First-principles data

DFT (r2SCAN) predicts that Sn3P4 (space group P-43m, No. 215) (on the lattice of Ge3P4) has an average nearest-neighbor distance of 2.461 Å and an average distance from the Sn site to its 4 nearest neighbors of 2.461 Å.
PET-OMAD-S (machine-learned potential) predicts that Pd10CdIn (space group C2/m) has a heat of formation of -0.25 eV/atom.